DFT results

r2SCAN gives the gallium–chlorine complex (Ga_Zr–Cl_O) in monoclinic zirconium(IV) oxide [P2₁/c] (charge -2, on the O site with 3 Zr at 2.05 to 2.16 Å, atom: Zr with 6 O at 2.10 to 2.30 Å, 1 Ga at 2.87 Å and 1 Cl at 2.88 Å, 2.1 Å from the defect) a QTAIM atomic charge of Zr in the ground state of 2.54 e and a Bader charge difference Δq of Zr (defective minus pristine crystal) of -0.13 e.